First-principles data

Y2O3 (Pbcn)
functional: r2SCAN
formation energy per atom: -3.88 eV per atom
experiment: Y2O3 (C): formation enthalpy -1905.3 kJ/mol (298 K)